Simulation summary

## BaAgP [#194]
DFT-HSE06 results
calculated band gap: 0.79 eV

## Pb5Si3 [Pm]
DFT-HSE06 results
calculated band gap: 0.00 eV

## HfPd<sub>6</sub>Zn [#123]
DFT-HSE06 results
calculated band gap: 0.00 eV

## 3R-copper aluminum dioxide, +2% (10-10) biaxial strain
HISS results
calculated band gap: 4.14 eV

## silicon ditelluride [#122]
DFT-PBEsol results
calculated band gap: 0.66 eV

## KNa<sub>2</sub>VO<sub>8</sub> [#121]
DFT-HSE06 results
calculated band gap: 3.15 eV

## MgCo<sub>3</sub>Al<sub>2</sub> [#123]
HISS results
calculated band gap: 0.00 eV

## CsYS2 [P63/mmc]
DFT-PBEsol results
calculated band gap: 2.06 eV

## NaRbTeSe [#156]
r2SCAN+D3(BJ) results
calculated band gap: 0.42 eV

## BaSr2Ga [P4mm]
OFR2 results
calculated band gap: 0.00 eV

## CaAg<sub>2</sub>SiSTe<sub>3</sub> [#8]
GW (G0W0 from r2SCAN) results
calculated band gap: 2.15 eV

## BaSrCuAs<sub>2</sub> [#36], [001]–[010] shear strain: +3%
DFT-r2SCAN results
remark: doubtful: it relaxed to a cell whose proportions differ from the given one's by over 8%
calculated band gap: 0.00 eV